amorphous SiO₂ with 4.1×10¹⁴ OH/cm², reaction O-H* + Ru(EtCp)(dmpd) → O-Ru(dmpd)* + EtCpH (Ru(EtCp)(dmpd) = (2,4-dimethylpentadienyl)(ethylcyclopentadienyl)ruthenium), in-plane cell area 1.45 nm², pressure of the gas 10 Pa; transition-state theory on ωB97M-V//r2SCAN+rVV10 (remark: r2SCAN+rVV10 missed its lab check on sticking probabilities; an approximate top, which may be no true saddle; one patch of a glass that a learned potential made; the saddle may be that of another motion; the slab has a lower form; with estimated vibrations); log10 of the net turnover frequency in s⁻¹ at 150 °C, neglecting competing reactions -11.3; log10 of the net turnover frequency in s⁻¹ at 250 °C, neglecting competing reactions -8.1; log10 of the net turnover frequency in s⁻¹ at 350 °C, neglecting competing reactions -6.2; log10 of the net turnover frequency in s⁻¹ at 450 °C, neglecting competing reactions -4.9